With r²SCAN, we obtain for a (010)-oriented surface of magnesium lanthanum platinum oxide MgLa₂PtO₆ (P2₁/c, No. 14) (5.6 Å film) an EA of 4.7 eV.
With r²SCAN, we obtain for Ga_In in Au-In compound Au₆In (P4/mmm, No. 123) (1 in 4) a substitution energy E_sub of 0.3 eV.
Calculations on Fe_In (site 1 of 2) in InBP₂ (P3m1, No. 156) (1 in 8) with GGA-PBEsol (remark: doubtful: the cell isn't fully relaxed) yield an electronic density of states near the Fermi level (within about 0.4 eV) of 0.257 states/eV per atom.
With MACE-MPA-0 (machine-learned potential), we obtain for the Sc-Ru-Ir compound Sc₆Ru₃Ir₂ (Immm, No. 71) a polycrystalline transverse sound velocity of 2.604 km/s and a Debye temperature derived from elastic moduli of 331.4 K.